Computed values

a Ga dangling bond (backed by three N) with added H near the interface of Si3N4 on the polar faces of Al0.25Ga0.75N, 0.6 Å into the Al0.25Ga0.75N from interface 1, the metal face, (0001), of Al0.25Ga0.75N against Si3N4 / r²SCAN (remark: one site in one model; shallow levels aren't counted; a lower structure may be missing; a form with H as a separate proton is probably lower) / charge state stable throughout the band gap of Al0.25Ga0.75N 0.00 e
tetragonal (P42/nmc) phase of Hf0.5Zr0.5O2 with cation-site Sc on 3.12% of cation sites and anion-site H on 1.56% of anion sites, fully relaxed, single Zr16Hf15ScO63H SQS / HSE06 on r2SCAN+rVV10 geometries (remark: not checked against measurements) / calculated VBM–CBM gap (counting any defect levels) 5.61 eV
zinc-blende GeSi in F-43m, vacancy on Si's site, ordered model, charge +2 / r2SCAN + T-matrix (remark: not checked against measurements; the change in the bonds probably reaches beyond the atoms calculated; the real, disordered material conducts heat much less well; a lower structure may have been missed; this charge state may not be the stable one; rough, as an atom is too loosely held to be harmonic; sensitive to a small gap between the defect's levels) / lowest resonant phonon-scattering frequency, sharp or broad, from the scattering phase shifts 1.4 THz
hydroxylated wurtzite ZnO(0001) surface with a bridging OH density of 5.6 nm⁻², reaction OH* + MeOH → OMe* + H2O (surface group's replacement), cell cross-section 1.08 nm² parallel to the surface / r2SCAN+rVV10 (remark: the polar slab has an unscreened field; the saddle may be that of another motion) / zero-point vibrational energy (ZPVE) correction to the barrier height, measured from the adsorbed state -0.03 eV / ZPE contribution to the saddle-point energy relative to the separated reactants -0.03 eV
alpha-Al2O3 in R-3c, C on O's site next to Mg on Al's site, charge 0, spin 1/2, about C1 symmetry, nucleus: Al with 5 O at 1.79 to 2.06 Å and 1 C at 2.00 Å, 2.0 Å from the atom with the most spin / r2SCAN on HSE06 geometries (remark: the sign means little, as η is near 1) / quadrupole coupling constant CQ(²⁷Al) -6.53 MHz
ZnInGaO4 in R3m, As on O's site, ordered model, (1 Ga + 3 Zn)-coordinated O site, neutral, 1 unpaired electron, 1e20 defects/cm³, averaged over directions / HSE06 (partly with r2SCAN force constants) + T-matrix and Boltzmann transport (remark: the same calculation in r2SCAN missed its lab check; leaves out scattering by the defect's spin or reorientation; the real, disordered material conducts heat much less well) / lattice thermal conductivity (LTC) at T = 200 K 20.2 W/m-K / lattice thermal conductivity (LTC) at T = 400 K 10.7 W/m-K / lattice thermal conductivity (LTC) at T = 600 K 7.56 W/m-K
BN in F-43m, #216, pair made of a C atom occupying a N lattice site and a missing N atom, q = +1, S = 1/2, approximate Cs symmetry / DD-PBE0 on HSE06 geometries / net spin magnetization summed over all B sites 0.81 electrons / net spin magnetization summed over all C sites 0.03 electrons / net spin magnetization summed over all N sites 0.16 electrons
orthorhombic Hf0.5Zr0.5O2(100) film on an amorphous Al2O3 substrate, O atom (bonded to 2 Al at 1.85 to 1.94 Å, 1 Hf at 2.32 Å and 1 Zr at 2.34 Å; 2.4 Å from the defect's centre; 0.3 Å into the amorphous Al2O3 from the interface) at an O vacancy (charge -1; spin moment 1 μB; at the interface) in a stack / HSE06 (remark: one small model of the interface; the alloy is an ordered stand-in) / O IAO charge (ground state) -0.85 e
RhSi in Pnma, #62, In atom occupying a Rh lattice site / r²SCAN / QTAIM atomic charge q(In) 0.57 e / local magnetic moment on In 0 μ_B / trace of the relaxation volume tensor 10.4 Å3 / nearest In–Si separation 2.58 Å / nearest In–Rh separation 2.76 Å
gas-phase dissociation NiCl2(tmeda) → NiCl2 + tmeda, tmeda: tetramethylethylenediamine / ωB97M-V//ωB97X-D3(BJ) (remark: not checked against measurements) / 0 K bond dissociation energy 2.39 eV
hydroxyl-covered monoclinic HfO2(-111) with OH densities of 2.3 nm⁻² (terminal) and 2.3 nm⁻² (bridging), C atom (bonded to 3 H and C; one of 3 alike) of intact adsorbed dicobalt hexacarbonyl tert-butylacetylene, θ = 0.76 nm⁻² / r2SCAN on r2SCAN+rVV10 geometries (remark: less sure, as electrons probably drifted into a level that the hole pulls down) / C Bader charge (core-hole state, incl. hole charge) -1.06 e / ΔN_Bader of the adsorbate (core-hole state minus ground state, overestimates charge transfer) 0.07
alpha-GaN, pair made of a Fe atom occupying a Ga lattice site and a Sc atom occupying a Ga lattice site, charge 0, spin 5/2, about C1 symmetry, nucleus: Ga with 4 N at 1.94 to 1.95 Å, 3.21 Å from the atom with the most spin / PBEsol on HSE06 geometries (remark: the isotropic part lacks core polarization) / isotropic hf interaction constant a of ⁶⁹Ga 10.7 MHz / dipolar hyperfine coupling T(⁶⁹Ga) (A∥ = A_iso + 2T) 1.26 MHz